Simulation summary

With r2SCAN+rVV10, we obtain for the (110) 180° domain wall in tetragonal BaTiO3 (at -2.5% biaxial strain across the polar axis) a mean Ba bond length inside a domain of 2.827 Å, a mean Ti bond length inside a domain of 1.920 Å, a mean bond length of Ba at the wall of 2.826 Å, a mean bond length of Ti at the wall of 2.002 Å, a mean barium bond length at the transition state of the moving domain wall of 2.825 Å and a mean titanium bond length at the transition state of the moving domain wall of 1.948 Å. Calculations on BaSnO3 with the perovskite structure ((001) film at -1% biaxial strain, space group P4/mmm) with r2SCAN+rVV10 (remark: not checked against measurements; functionals give different space groups) yield an average distance from Ba to its bonded neighbors of 2.901 Å, a shortest Ba–ligand distance of 2.885 Å, an ECoN(Ba) of 12.0, a largest barium shift from the ideal position of 0.00 Å, an average distance from Sn to its bonded neighbors of 2.050 Å and a shortest Sn–ligand distance of 2.040 Å. With r2SCAN+rVV10, we obtain for BaTiO3 with the perovskite structure ((111) film clamped to the lattice of SrRuO3, space group R3m) (remark: not checked against measurements) an average distance from Ba to its bonded neighbors of 2.793 Å, a shortest Ba–ligand distance of 2.766 Å, an ECoN(Ba) of 11.9, a largest barium shift from the ideal position of 0.08 Å, an average distance from Ti to its bonded neighbors of 1.953 Å and a shortest Ti–ligand distance of 1.887 Å. With r2SCAN+rVV10, we obtain for BaZrO3 with the perovskite structure ((001) film at -1% biaxial strain, space group I4/mcm) (remark: not checked against measurements) an average distance from Ba to its bonded neighbors of 2.932 Å, a shortest Ba–ligand distance of 2.838 Å, an ECoN(Ba) of 11.5, a largest barium shift from the ideal position of 0.00 Å, an average distance from Zr to its bonded neighbors of 2.092 Å and a shortest Zr–ligand distance of 2.084 Å.